Compound	Case	Method	Remark	Result
gas-phase reaction WBr5 → WBr4 + Br	-	a collision-limit estimate on r2SCAN-D4//PBE0-D3(BJ)	not checked against measurements; spin-orbit coupling is treated only roughly	log10 of an upper bound on the high-pressure rate constant in s⁻¹ (200 °C) -6.3; log10 of an upper bound on the high-pressure rate constant in s⁻¹ (300 °C) -2.3; log10 of an upper bound on the high-pressure rate constant in s⁻¹ (400 °C) 0.4
CH2F2 adsorption complex on clean Rh(111)	coverage 1.01 × 10¹⁴ cm⁻², molecular state	r2SCAN+rVV10	-	deformation energy of the surface 0.00 eV; deformation energy of the adsorbate 0.00 eV; interaction energy of the deformed adsorbate and surface -0.36 eV; nonlocal dispersion term of the adsorption energy -0.21 eV; zero-point energy change on adsorption 0.01 eV; highest harmonic wavenumber of the adsorbate 3105 cm-1